Task: estimate the r2SCAN+rVV10 result for initially clean amorphous HfO2 after adsorption of 5.0 HF/nm² (1.20 nm² cell) (remark: a rebuilt layer, which a real surface needn't reach; from a provisional projection; one patch of a glass that a learned potential made).
Answer: mean F-Hf ICOHP (added F bonded to 1 Hf) -6.27 eV and mean F-Hf bond order ICOBI (added F bonded to 1 Hf) 0.71